First-principles data

Ru(CO)$_5$(ads) on RuAl(100) (Al-term., 5.0 C$_2$H$_5$/nm² preadsorbed) (1.61 nm² of surface per periodic cell) was studied in rev-vdW-DF2, where its q$_{ads}$ (Bader) equals -3.39 e, its change in work function due to adsorption equals 0.43 eV and its highest unscaled harmonic adsorbate frequency ω$_{max}$ equals 2039 1/cm.
Within PBE0-D3(BJ)/SMD//B3LYP-D4 with no outer waters and a literature proton hydration energy, the aqueous equilibrium [Ga(C10H13N2O8)(H2O)] ⇌ [Ga(C10H12N2O8)]⁻ + H2O + H⁺ (ligand, in any protonation state: ethylenediaminetetraacetate) (remark: the same calculation in ωB97M-V/SMD missed its lab check; the method's mean absolute error on like measurements is 4.1 log units) is found to have a pKa (25 °C) of -2.2.